Simulation summary

Task: estimate the LC-ωPBE-D3(BJ)/SMD//B3LYP-D4 result for the aqueous Si(SiH3)(OH)2-H + OH⁻ reaction (Si-H cleavage, Si cluster model) (3 extra explicit H2O, [etchant] = 1 M, associative pathway) (remark: this method missed its lab check).
Answer: Gibbs energy of activation at 25 °C taken as the largest increase from the reactants or any preceding minimum 45.5 kJ mol⁻¹ and log10 of the reaction rate per bond in 1/s from the Eyring equation at 25 °C with 1 M etchant 4.8

Task: estimate the r²SCAN result for ZrAl3-type Pd3In (crystal structure from r2SCAN).
Answer: average Fermi velocity 6.63 ×10⁵ m/s

Q: What does r2SCAN ΔSCF on r2SCAN+rVV10 geometries give for a surface Al atom (bonded to H and 3 O; 0.5 Å above the adsorbate-free surface's top heavy atom) beside reacted Si2H6 (split into H5Si2 (on O) and H (on Al)) on clean α-Al2O3(0001) (at a coverage of 0.73/nm²) (remark: its lab check passed, but had no case like this; its calibration, in a metal, may not carry over; other products may be lower)?
A: The BE(Al 2p3/2) relative to E_vac of the surface prior to adsorption (single-line experimental calibration) is 78.47 eV.

Q: What does B2GP-PLYP-D3(BJ)//ωB97X-D3(BJ) give for the reaction NSi2H6(g) + e⁻ → SiH3N⁻(g) + SiH3(g) (parent molecule: disilylaminyl radical) (remark: not checked against measurements)?
A: The thermochemical reaction threshold ΔE(0 K) is 2.49 eV.